Simulation summary

hydroxylated (101) face of α-cristobalite (SiO2) bearing 4.9 Q³ silanols per nm², etch step (*O)3TiF + H2O(g) → (*O)2TiF(OH)···*OH (H2O adding across the Ti-O back bond; Ti in place of the reacting Si atom), simulation cell of 1.63 nm² / HSE06-D3(BJ)//r2SCAN+rVV10 (remark: r2SCAN+rVV10 missed its lab check on barriers) / activation energy from the adsorbed state: 0.70 eV / transition state energy E_TS referenced to the free reactants: 0.12 eV / E_a,rev: 0.20 eV
CH3CH(CH3)OH* → CH3CH(CH2)OH* + H* on Ni(111) / RPBE//rev-vdW-DF2 / activation energy (E_a) relative to the adsorbed reactant state: 1.09 eV / TS energy vs. gas-phase reactant: 1.18 eV
wurtzite AlN with C and O substituting for 4.17% and 4.17% of the anions, respectively, relaxed lattice, Al48C2N44O2 simulation cell / DFT-HSE06 / static dielectric constant in the c-plane, strain-clamped: 7.94 / ε_∥(0) for E ∥ c at fixed strain: 9.61
hexagonal BN, Si_N defect / DD-RSH-CAM (remark: this method missed its lab check) / most positive stable charge state: 3 e